DFT results

compound  symmetry  method  remark  excess enthalpy over a mechanical mixture of R3̄c PbZrO₃ and R3̄c PbHfO₃ [meV per atom]
lead hafnium zirconium oxide Pb₂HfZrO₆  R3̄  MACE-MPA-0 (machine-learned potential)  doubtful: the cell and its end members may not have kept one structure  0.493